First-principles data

According to DFT-PBEsol, a free-standing 0.73 nm diameter [100] nanowire of Co (Fm-3m) (14 atoms per repeat) has a maximum magnetic moment per atomic site of 1.94 Bohr magnetons, a minimum local magnetic moment (negative if antiparallel to the largest) of 1.59 Bohr magnetons and a sum of local magnetic moments per 14-atom cell of 24.64 Bohr magnetons. At the RPBE level, the fcc Cu(111) / 2 atomic planes of bcc Ta(110) / fcc Cu(111) junction (listed from the bottom up, matched at 14:10:14 surface cells, strained by up to 2.1%, each crystal's close-packed rows turned from the last one's by 9° then 9°, the two leads twinned) (remark: the same calculation in r2SCAN missed its lab check; an idealized interface) shows an adhesion energy between the tantalum layer and the upper copper of 2.79 J/m2. According to scalar-relativistic Hartree-Fock, a free pair of neutral helium and sulfur atoms (lowest electronic state found, relative to the separate atoms) (remark: not checked against measurements) has an E$_{int}$ at R = 1.2 Å of 4.152 eV, an E$_{int}$ at R = 1.3 Å of 3.391 eV, an E$_{int}$ at R = 1.4 Å of 2.964 eV, an E$_{int}$ at R = 1.5 Å of 2.714 eV, an E$_{int}$ at R = 1.6 Å of 2.438 eV and an E$_{int}$ at R = 1.8 Å of 1.331 eV. According to r2SCAN+rVV10, single Zn atom on free-standing ML 1T-ZrS$_2$ with a top-bottom S vacancy pair at the shortest possible separation (where it lands) has an electrons lost by Zn according to Bader charge analysis of 0.00 e, a m$_{Hirshfeld}$(Zn) of 0.00 Bohr magnetons, a total magnetization of 0 Bohr magnetons, a d$_{min}$(Zn–S) of 2.45 Å and a d$_{min}$(Zn–Zr) of 2.78 Å.